Simulation summary

| crystal | symmetry | system | method | result | measured |
|---|---|---|---|---|---|
| MnP-type PdSi | Pnma | (010) in-plane biaxial strain of +4.5% | WC | density of states within about 0.2 eV of the Fermi level 0.301 states/eV per atom | - |
| Mn$_2$Sb | P$\bar{6}$2m | - | PBE | energy of formation 0.21 eV/atom | Mn2Sb (P4/nmm): formation enthalpy -7.8 kcal/mol (298 K) |